Calculated properties

| Formula | Space group | Case | Method | Remark | Result |
|---|---|---|---|---|---|
| CH₃CHOH adsorbed on CO-precovered Ru(0001) with 9.8 CO per nm² | - | 1.02 nm² surface supercell | r²SCAN+rVV10//rev-vdW-DF2 | the same calculation in rev-vdW-DF2 missed its lab check on clean surfaces; includes a transfer of charge that depends on the cell, and is probably overstated | formation energy relative to CH₄(g), H₂O(g) and H₂(g) 1.51 eV |
| In-Zn-O in the amorphous phase (In:Zn at. ratio 1:5) | - | O atom (bonded to 1 In and 2 Zn; 2.82 Å from the defect) at interstitial H (charge -1; as H on metal; nearest metals Zn at 1.7 Å, Zn at 1.7 Å, Zn at 2.1 Å, Zn at 2.6 Å and In at 3.1 Å) | r2SCAN | not checked against measurements; a learned potential made the glass; usually not the lowest form at this charge; without the cell's charged background, about 0.2 eV higher per unit of positive charge; with the core hole its sign may differ | ΔEB(O 1s, initial state) with respect to the pristine-film O average -0.39 eV; ΔEB(O 1s, initial state) with respect to the same site in the defect-free cell -0.14 eV |
| elementary step HCOOH* → HCOO* + H* on Ir(111) precovered with 1.9 cyclopentadienyl groups per nm² | - | 1.61 nm² surface supercell | harmonic transition-state theory on r²SCAN+rVV10//rev-vdW-DF2 | the same calculation in rev-vdW-DF2 missed its lab check on clean surfaces' barriers; the layer has a lower arrangement that the search missed; any barrier to entering the layer is left out | log10(reaction probability per collision from the gas) at 300 °C, site blocking by the layer ignored 0.0 |
| AlN (aluminium nitride) | - | interstitial arsenic atom, neutral charge state with 1 unpaired electron | r²SCAN + T-matrix | not checked against measurements; leaves out scattering by the defect's spin or reorientation | lowest resonance frequency of phonon scattering from scattering phase shifts, sharp and broad resonances alike 3.4 THz |
| wurtzite ZnO | P63mc | Ag on Zn's site next to interstitial Li, charge +1, Cs symmetry, local vibrational mode: the 3rd highest of 5, in a phonon gap | r2SCAN | - | vibration angle of the defect's Li atom with respect to the c-axis 25 ° |
| wurtzite ZnO co-doped with Na (25% of cation sites) and In (25% of cation sites) | - | zero pressure, single Zn₂₄Na₁₂In₁₂O₄₈ SQS realization, lowest switching path found with all atoms free to move independently, 48 f.u. | HSE06 on r²SCAN+rVV10 geometries | - | theoretical band gap Eg (at the transition state) 1.5 eV |
| AlP (aluminum monophosphide) | #216 | sheared along [112̄] on (111), cell otherwise free to relax | r2SCAN | - | separation of the aluminum–phosphorus neighbours most extended by the load when sheared to 0% strain 2.370 Å; separation of the aluminum–phosphorus neighbours most extended by the load when sheared to 1.4% strain 2.370 Å; separation of the aluminum–phosphorus neighbours most extended by the load when sheared to 3.5% strain 2.371 Å; separation of the aluminum–phosphorus neighbours most extended by the load when sheared to 7% strain 2.374 Å; separation of the aluminum–phosphorus neighbours most extended by the load when sheared to 10.5% strain 2.378 Å; separation of the aluminum–phosphorus neighbours most extended by the load when sheared to 14% strain 2.383 Å |
| Ga-Zn-O in the amorphous phase (Ga:Zn at. ratio 2:1) | - | O atom (bonded to 3 Ga; 3.87 Å from the defect) at interstitial H (charge -1; as a hydroxyl; nearest metals Zn at 2.3 Å, Ga at 2.4 Å, Ga at 2.5 Å, Zn at 2.6 Å and Ga at 3.3 Å) | r2SCAN | such values missed their lab check; a learned potential made the glass; it may ionize in a larger cell; metals trap two of the electrons | ¹⁷O quadrupole coupling constant (C_Q) 4.92 MHz; asymmetry parameter of the nuclear quadrupole interaction 0.20 |